Simulation summary

Q: What does SevenNet-0 (machine-learned potential) give for a neutral Ni vacancy (site 2 of 3) in Co5Ni3Si4 in Pm (24-atom supercell, elemental reference states)?
A: The defect formation energy is 1.16 eV.

Q: What does r2SCAN+D4 give for the (100) surface of KAuO2 in Cmcm (8.7 Å film)?
A: The E_surf is 0.29 J m-2.